DFT results

Within RPBE + defect scattering theory, the rearranged defect that replaces one Al with N in Al-Ni compound Al₃Ni [Pnma] (remark: not checked against measurements) is found to have a residual resistivity in the dilute limit (averaged over directions) of 51.0 μΩ cm per at.%. Within LAK + defect scattering theory, the rearranged defect that replaces one Al with Cl in Au-Al compound AuAl [P2₁/m] (cell with β = 92°) (remark: not checked against measurements; less reliable, as a host atom has left its site) is found to have a residual resistivity in the dilute limit (averaged over directions) of 29.3 μΩ cm per at.%. Pt on Co's site near Co on Si's site in cobalt silicide (CoSi₂) [Fm3̄m] was studied in RPBE + defect scattering theory (remark: not checked against measurements), where its residual resistivity in the dilute limit equals 24.1 μΩ cm per at.%. An additional atom of phosphorus in cobalt silicide (CoSi) [P2₁3] (having taken the site of one Si, which it pushed off) was studied in PBEsol + defect scattering theory (remark: not checked against measurements; only the initial slope, as a whole at.% may add far less; may not be converged with the cell's size; less reliable, as a host atom has left its site), where its residual resistivity in the dilute limit equals 2410 μΩ cm per at.%. V_Ti–Hᵢ in titanium silicide (TiSi₂) [Cmcm] was studied in LAK + defect scattering theory (remark: not checked against measurements; another form may be the real one), where its residual resistivity in the dilute limit (averaged over directions) equals 76.6 μΩ cm per at.%. Within RPBE + defect scattering theory, the rearranged defect originating from N_Zr in Zr-Al compound Zr₄Al₃ [P6/mmm] (begun on the 2e Zr site) (remark: not checked against measurements; a host atom left its site as it relaxed; it's magnetic in only some functionals) is found to have a residual resistivity in the dilute limit (averaged over directions) of 48.1 μΩ cm per at.%. Within RPBE + defect scattering theory, N at a vacancy of Cu near Cu on Al's site in Cu-Al compound Cu₂Al₃ [P3̄m1] (replacing one 2d Al atom) (remark: not checked against measurements) is found to have a residual resistivity in the dilute limit (averaged over directions) of 31.2 μΩ cm per at.%.